monoclinic Pt2NiCu3 [C2/m] by DFT-PBEsol (remark: without LO-TO splitting) → highest phonon wavenumber at q = 0 (without LO–TO splitting) 261 1/cm
tetragonal Zr8C4S [P-4m2] by SevenNet-l3i5 (machine-learned potential) (remark: without LO-TO splitting) → highest phonon wavenumber at q = 0 (without LO–TO splitting) 613 1/cm
HfGe7N8O4 [Imm2] by MACE-MPA-0 (machine-learned potential) (remark: without LO-TO splitting) → highest phonon wavenumber at q = 0 (without LO–TO splitting) 936 1/cm
CaScIrPt [Amm2] by DFT-r2SCAN (remark: doubtful: it relaxed to a cell whose proportions differ from the given one's by over 8%; without LO-TO splitting) → highest phonon wavenumber at q = 0 (without LO–TO splitting) 236 1/cm
Ag2Cu7 [P-31m] by SevenNet-l3i5 (machine-learned potential) (remark: without LO-TO splitting) → highest phonon wavenumber at q = 0 (without LO–TO splitting) 231 1/cm
orthorhombic Cu2Ga4AsPSe4 [C222] by PET-OMAD-S (machine-learned potential) (remark: without LO-TO splitting) → highest phonon wavenumber at q = 0 (without LO–TO splitting) 346 1/cm
Zn3Hg4STe6 [R3m] by Stillinger-Weber (force field) (remark: without LO-TO splitting) → highest phonon wavenumber at q = 0 (without LO–TO splitting) 365 1/cm
Nb5Mo3 [P4/mmm] by PET-MAD-S 1.6 (machine-learned potential) (remark: without LO-TO splitting) → highest phonon wavenumber at q = 0 (without LO–TO splitting) 217 1/cm
rhombohedral V2Mn3CoGe2 [R3m] by MACE-MPA-0 (machine-learned potential) (remark: without LO-TO splitting) → highest phonon wavenumber at q = 0 (without LO–TO splitting) 282 1/cm
trigonal In7Bi2 [P-31m] by PET-MAD-S 1.6 (machine-learned potential) (remark: without LO-TO splitting) → highest phonon wavenumber at q = 0 (without LO–TO splitting) 98 1/cm
rhombohedral Ru3Co2Ni5 [R-3m] by MACE-MPA-0 (machine-learned potential) (remark: without LO-TO splitting) → highest phonon wavenumber at q = 0 (without LO–TO splitting) 242 1/cm
rhombohedral Pt3Ni4 [R3] by EAM (force field) (remark: without LO-TO splitting) → highest phonon wavenumber at q = 0 (without LO–TO splitting) 255 1/cm
cubic KBiHfTiO6 [F-43m] by MACE-MPA-0 (machine-learned potential) (remark: without LO-TO splitting) → highest phonon wavenumber at q = 0 (without LO–TO splitting) 821 1/cm
Cr7Ir [P4/mmm] by DFT-PBEsol (remark: doubtful; without LO-TO splitting) → highest phonon wavenumber at q = 0 (without LO–TO splitting) 330 1/cm
orthorhombic FeGeO3 [Cmcm] by CHGNet 0.3.0 (machine-learned potential) (remark: without LO-TO splitting) → highest phonon wavenumber at q = 0 (without LO–TO splitting) 605 1/cm
TiFePt2 [I4/mmm] by EAM (force field) (remark: without LO-TO splitting) → highest phonon wavenumber at q = 0 (without LO–TO splitting) 275 1/cm
PdFe [Pm-3m] by MACE-MPA-0 (machine-learned potential) (remark: not the ground state; without LO-TO splitting) → highest phonon wavenumber at q = 0 (without LO–TO splitting) 178 1/cm
tetragonal Cu2BiScSe4 [I-42m] by MACE-MPA-0 (machine-learned potential) (remark: without LO-TO splitting) → highest phonon wavenumber at q = 0 (without LO–TO splitting) 228 1/cm
hexagonal Ag2Si3 [P63/mmc] by PET-OMAD-S (machine-learned potential) (remark: without LO-TO splitting) → highest phonon wavenumber at q = 0 (without LO–TO splitting) 423 1/cm
orthorhombic ordered Ta0.875Nb0.125 [Pmmm] by MACE-MPA-0 (machine-learned potential) (remark: without LO-TO splitting) → highest phonon wavenumber at q = 0 (without LO–TO splitting) 175 1/cm
monoclinic Mo2RhNi8 [C2/m] by DFT-PBEsol (remark: without LO-TO splitting) → highest phonon wavenumber at q = 0 (without LO–TO splitting) 274 1/cm
Mo5Fe3 [Cmmm] by MACE-MPA-0 (machine-learned potential) (remark: without LO-TO splitting) → highest phonon wavenumber at q = 0 (without LO–TO splitting) 207 1/cm
In7Ge5 [Pmm2] by PET-MAD-S 1.6 (machine-learned potential) (remark: without LO-TO splitting) → highest phonon wavenumber at q = 0 (without LO–TO splitting) 142 1/cm
CsCd4Bi3 [P4/mmm] by MACE-MPA-0 (machine-learned potential) (remark: without LO-TO splitting) → highest phonon wavenumber at q = 0 (without LO–TO splitting) 107 1/cm